Calculated properties

Compound, Case, Theory, Remark, Hill bulk modulus [GPa], Hill shear modulus [GPa]
Cd-doped tetragonal (P42/nmc) ZrO2 with Cd on 3.12% of cation sites and compensating vacancies on 1.56% of O sites, "σ = 0, single SQS configuration, Zr31CdO63", r2SCAN+rVV10, not checked against measurements, 189, 72